Simulation summary

crystal, symmetry, theory, result
Ca7CuO12Pt2, "C2, monoclinic", r2SCAN, absolute local spin moment on Cu including SOC 0.62 μ_B; net spin moment with SOC 1.00 μB per formula unit
LaCrPuO6, P-31c, r2SCAN, absolute local spin moment on Cr including SOC 2.21 μ_B; absolute local spin moment on Pu including SOC 2.18 μ_B; net spin moment with SOC 4.84 μB per formula unit
Ca2Na2O6Re, "C2/m, monoclinic", r2SCAN, absolute local spin moment on Re including SOC 0.42 μ_B
CoO8Os2Rb, "C2/m, monoclinic", r2SCAN+U, absolute local spin moment on Co including SOC 2.50 μ_B; absolute local spin moment on Os including SOC 0.44 μ_B
LiBa3Ir2O9, P63/mmc, r2SCAN, absolute local spin moment on Ir including SOC 0.74 μ_B
F6KRb2U, "P21/c, monoclinic", r2SCAN+U, absolute local spin moment on U including SOC 2.38 μ_B; net spin moment with SOC 2.90 μB per formula unit
Na3NpS6Ti2, "C2/m, monoclinic", r2SCAN, absolute local spin moment on Np including SOC 3.22 μ_B; absolute local spin moment on Ti including SOC 0.92 μ_B; net spin moment with SOC 5.87 μB per formula unit
Cl6IrK, "C2/c, monoclinic", r2SCAN+rVV10, absolute local spin moment on Ir including SOC 0.71 μ_B
Ba6NpO8, "Fm-3m, cubic", r2SCAN+U, absolute local spin moment on Np including SOC 2.50 μ_B; net spin moment with SOC 2.86 μB per formula unit
BaNp2O6Sr, "Cmmm, orthorhombic", r2SCAN, absolute local spin moment on Np including SOC 2.44 μ_B
F11FeHf2, "Ibam, orthorhombic", r2SCAN+U, absolute local spin moment on Fe including SOC 4.08 μ_B
Ba2FeSbSe5, "Pnma, orthorhombic", r2SCAN+rVV10, absolute local spin moment on Fe including SOC 3.49 μ_B
Hf5NiRu4, P4/mmm, r2SCAN, absolute local spin moment on Ni including SOC 0.66 μ_B
Mn3Sn5Cl16, P1, r2SCAN+U+rVV10, absolute local spin moment on Mn including SOC 4.48 μ_B
IrNiS4, "P21/c, monoclinic", r2SCAN, absolute local spin moment on Ni including SOC 1.25 μ_B
CdCs2Np2S6, "C2/m, monoclinic", r2SCAN+rVV10, absolute local spin moment on Np including SOC 2.77 μ_B
AuMn3Pd12, "P4/mmm, tetragonal", r2SCAN, absolute local spin moment on Mn including SOC 4.19 μ_B
Cd2MnNpO6, "R-3, rhombohedral", r2SCAN+U, absolute local spin moment on Mn including SOC 4.11 μ_B; absolute local spin moment on Np including SOC 1.23 μ_B; net spin moment with SOC 5.93 μB per formula unit
GdPtRh, "Imma, orthorhombic", r2SCAN, absolute local spin moment on Gd including SOC 7.11 μ_B; net spin moment with SOC 7.18 μB per formula unit
FeSc4Te, "C2/c, monoclinic", r2SCAN, absolute local spin moment on Sc including SOC 0.30 μ_B; absolute local spin moment on Fe including SOC 1.85 μ_B
Co2HfMg, "P4/mmm, tetragonal", r2SCAN, absolute local spin moment on Co including SOC 1.25 μ_B
BNa2O5U, "Cmcm, orthorhombic", r2SCAN+U, absolute local spin moment on U including SOC 0.72 μ_B
CoCuGaHf, "F-43m, cubic", r2SCAN, absolute local spin moment on Co including SOC 1.40 μ_B
Li4Pu3Se8U, "R-3m, rhombohedral", r2SCAN, absolute local spin moment on U including SOC 2.39 μ_B; absolute local spin moment on Pu including SOC 4.70 μ_B; net spin moment with SOC 17.45 μB per formula unit
C14 Co2Ta, "P63/mmc, hexagonal", r2SCAN, absolute local spin moment on Co including SOC 1.63 μ_B; net spin moment with SOC 3.17 μB per formula unit
Hg2I6In2Pa, "C2/m, monoclinic", r2SCAN+rVV10, absolute local spin moment on Pa including SOC 0.96 μ_B
NpO6ScSr2, "P21/c, monoclinic", r2SCAN, absolute local spin moment on Np including SOC 1.67 μ_B
MnAlTe4, P2/m, r2SCAN+rVV10, absolute local spin moment on Mn including SOC 3.49 μ_B
In2UBr4Cl2, C2/m, r2SCAN+U, absolute local spin moment on U including SOC 1.78 μ_B; net spin moment with SOC 1.90 μB per formula unit
Ca3NSn, "Pm-3m, cubic", r2SCAN, absolute local spin moment on Sn including SOC 0.09 μ_B; net spin moment with SOC 0.22 μB per formula unit
Cs3TlCo2Br8, P-3m1, r2SCAN+U+rVV10, absolute local spin moment on Co including SOC 2.57 μ_B
CoHfMgNi, "F-43m, cubic", r2SCAN, absolute local spin moment on Co including SOC 1.39 μ_B; absolute local spin moment on Ni including SOC 0.24 μ_B